ordered HgSn₀.₅Si₀.₅As₂ in I-4 | DFT-PBEsol | G_Hill 26.79 GPa | E_VRH 70.02 GPa | stiffness matrix element C11 85.26 GPa | stiffness matrix element C12 47.88 GPa | stiffness matrix element C13 49.54 GPa | stiffness matrix element C33 80.10 GPa
C₂N₃Nb₄W in P-6m2 | MACE-MPA-0 (machine-learned potential) | B_0 392 GPa
HfSTe in P-3m1 | r²SCAN+rVV10 (remark: without LO-TO splitting) | highest Γ-point phonon frequency 304 cm^-1
ordered KCuSe₀.₂₅S₀.₇₅ in Imm2, +1.2% biaxial strain in the (010) plane | DFT-PBEsol | lowest zone-centre optic mode frequency (negative when imaginary) 57.95 cm^-1